Simulation summary

crystal, system, functional, remark, result
gaseous MoEt, name: ethylmolybdenum, ωB97M-V without VV10//ωB97X-D3(BJ), not checked against measurements, static isotropic electronic polarizability α_iso 14.4 Å3
"MgCp2 adsorbed on hydroxylated α-Al2O3(0001), with 15.3 bridging OH per nm²", "coverage 0.73 per nm², intact", RPBE-D3//r²SCAN+rVV10, "not checked against measurements; partly dissociated, with a bond stretched by over 18%", E_ads (negative for stable adsorption) -1.01 eV
gas-phase dissociative ionization e⁻ + Cu(allyl)2 → Cu(allyl)⁺ + allyl + 2 e⁻, -, r²SCAN-D4//ωB97X-D3(BJ), not checked against measurements, "Eth (thermochemical, 0 K) 9.10 eV"
the gas-phase dissociative electron attachment e⁻ + GeH2F → GeH2 + F⁻, -, r²SCAN-D4//ωB97X-D3(BJ), not checked against measurements, "Eth (thermochemical, 0 K) 1.13 eV"
a-SiO2 with 4.1 F atoms/nm², "etch step (*O)2SiF2 + CF3(g) → (*O)SiF2(CF3) + *O• (CF3• breaking the Si-O back bond, from the Si side), at a site with one Si that starts bonded to F at 1.56, F at 1.58, O at 1.60 and O at 1.61 Å, whose 1.61 Å bond breaks, 1.45 nm² cell", r²SCAN+rVV10, "this method missed its lab check on barriers; a lower path may exist; one patch of a glass that a learned potential made; one site of one small amorphous model; semilocal DFT tends to lower or remove radicals' barriers; the surface is metastable, as it has a lower form", barrier height ΔE‡ above the adsorbed pre-reaction complex 2.72 eV; energy of the transition state with respect to the infinitely separated reactants 2.53 eV; energy barrier for the reverse reaction 0.05 eV; largest energy rise from any state to a later one on the reaction profile (overall barrier) 2.72 eV
the aqueous cleavage of the Si-Ge bond of SiH2F-GeH3 (a cluster model of SiGe) by HF2⁻, "3 further explicit waters, etchant at 1 mol/L, associative path", ωB97M-V/C-PCM//B3LYP-D4, "this method missed its lab check; in ωB97M-V/SMD it lies below a neighboring minimum, so is no barrier from that side", ΔG‡ of TS4 measured from the separated reactants at 25 °C (step with 2 H transfers) 23.5 kJ mol⁻¹
gas-phase dissociation Ti(OiPr)2⁺ → Ti(OiPr) + OiPr⁺ (rearranged), -, ωB97M-V//ωB97X-D3(BJ), not checked against measurements; a ground state's spin is unsure, energy change on dissociation at 0 K 4.37 eV
Ir(CH2CHCHCH2)* → Ir* + CH2CHCHCH2* on the Ir(111) surface, -, optB88-vdW//rev-vdW-DF2, this method puts whole depositions too far uphill, ΔE of reaction with adsorbates at infinite separation 0.46 eV